amorphous InGaZnO₄, Ga atom (with a share of the trapped electrons; neighbours O at 1.96, 2.04, 2.10 and 2.20 Å; nearest metal In at 2.74 Å; 3.24 Å from the defect) at interstitial H (charge -1; as a hydroxyl; nearest metals Ga at 2.5 Å, Ga at 2.7 Å, In at 2.8 Å, Ga at 3.2 Å and Zn at 3.2 Å); LAK on r2SCAN geometries (remark: such values missed their lab check; a learned potential made the glass; it may ionize in a larger cell; metals trap two of the electrons, and in HSE06 such forms are almost never as stable as charge +1; includes a lasting rearrangement of the glass); quadrupole coupling C_Q of ⁷¹Ga -19.4 MHz; field-gradient asymmetry η 0.20
ScAl (Pm-3m), interstitial O; DFT (r2SCAN); relaxation volume (216-site supercell) 0.7 Å³; distance from the defect atom to the nearest Al atom 1.91 Å; Bader charge of the O defect atom -1.80 e
rutile TiO₂ (P4₂/mnm), Ru at an interstitial site (Ruᵢ); r2SCAN with HSE06 band edges + a polaron self-interaction correction (remark: a lower state may be missing; less sure for a partly filled d or f shell; the host's gap is unsure); transition level above valence band (+2/+1) 3.27 eV; transition level below conduction band (+2/+1) 0.11 eV
gaseous GaMe3(PH3), name: trimethyl(phosphine)gallium; binary-encounter-Bethe (BEB) theory on Hartree-Fock orbitals with an ωB97M-V threshold (remark: not checked against measurements); total electron-impact ionization cross section at 70 eV 17.3 Å²; total electron-impact ionization cross section at 100 eV 16.6 Å²; total electron-impact ionization cross section at 200 eV 13.0 Å²; total electron-impact ionization cross section at 500 eV 7.64 Å²; total electron-impact ionization cross section at 1000 eV 4.68 Å²